Calculated properties

| Compound | Case | Theory | B-O distance (bond to the leaving group) [Å] | B-F distance (new bond) [Å] | Angle between the new bond and the bond to the leaving group [degrees] |
|---|---|---|---|---|---|
| intermediate in the aqueous cleavage of the B-O bond of B(OH)2-OSi(OH)3 (a cluster model of borosilicate glass) by F⁻ | 2 further explicit waters, etchant at 1 mol/L, associative path; at this point: adduct | B3LYP-D4/C-PCM | 1.458 | 1.452 | 107 |